DFT results

DFT (PBEsol) run on BaPt2As (I-42d), -2% uniaxial strain along [110] finished: volume per atom = 26.9 Å³/atom
DFT-LDA run on MgRhSb (F-43m) finished: N(E) within ~0.2 eV of EF = 0.561 states/eV per atom, average Fermi velocity = 7.403 10⁵ m/s, G_Hill = 36.06 GPa, aggregate Young's modulus Y (VRH) = 97.96 GPa, stiffness matrix element C11 = 163.0 GPa, stiffness matrix element C12 = 91.18 GPa